Crystal & Space group & System & Method & Calculated band gap [eV] \\
\hline
intermetallic NbPt3 & Pm-3m & +1.5% strain applied along the [001] axis & HSE06 hybrid DFT & 0.00 \\